## ordered Cs0.5Na0.5F in R-3m
PBE results
average electron effective mass: 0.44 m₀

## LaO12Sb5 in R-3m, +1.5% biaxial strain in the (0001) plane, other dimensions held
PBEsol results
remark: doubtful
average electron effective mass: 1.39 m₀

## ordered W0.75Mo0.25S0.75Se1.25 in P3m1
vdW-DF-cx results
average electron effective mass: 0.61 m₀

## GeSiO4 in Pmn21, +1.5% shear strain between [001] and [100]
PBE+D3 results
average electron effective mass: 0.36 m₀

## ordered Hf0.25Zr0.25Ti0.5O2 in Pm
GLLB-SC results
average electron effective mass: 1.36 m₀

## GeSi3O8 in P2/m, +1% biaxial strain in the (001) plane
PBE results
average electron effective mass: 0.42 m₀

## GeN4Sn2 in P21/m, +3% uniaxial strain along [001]
r2SCAN results
average electron effective mass: 0.14 m₀

## cubic perovskite lanthanum aluminum oxide, -2.4% biaxial strain in the (111) plane
PBEsol results
average electron effective mass: 0.50 m₀